Crystal, Space group, Case, Method, Remark, Substitution energy [eV]
Mg13Ag2, P-1, "Cd substituting for Ag, 1 in 6", DFT (r2SCAN), "doubtful: the k-mesh, or the interpolation on it, may be too coarse", 0.3
alpha-tellurium dioxide, P4_12_12, "ruthenium-on-tellurium substitution (RuTe), substituted fraction x = 1/8", DFT-PBEsol, -, 1.7